DFT results

r²SCAN run on a-Ga₂O₃, O atom (bonded to 3 Ga; 3.14 Å from the defect) at an O vacancy holding two H (charge +2; as one H on metal and a hydroxyl; the missing O was bonded to 3 Ga; nearest metals Ga at 1.8 Å, Ga at 1.8 Å, Ga at 2.3 Å, Ga at 2.9 Å and Ga at 3.3 Å) (remark: such values missed their lab check; a learned potential made the glass) finished: quadrupole coupling C_Q of ¹⁷O = 4.50 MHz, field-gradient asymmetry η = 0.57